{"compound": "CoNiSi4(112)", "space_group": "P4/mmm", "system": "NSP calculation", "method": "DFT-r2SCAN", "surface energy [J/m2]": 1.8}
{"compound": "Sr2RuN2", "space_group": "I4/mmm", "method": "DFT-r2SCAN", "density [g/cm³]": 5.26, "energy above competing phases [meV/atom]": 61, "cohesive energy [eV/atom]": 4.50, "states at Fermi level [per eV per atom]": 0.12}
{"compound": "Y3InO6", "space_group": "Ia-3", "method": "r2SCAN0", "net moment [μB/atom]": 0.0}
{"compound": "YSb3Te6", "space_group": "P21/m", "method": "r2SCAN+D4", "shear modulus [GPa]": 11, "Young's modulus [GPa]": 30}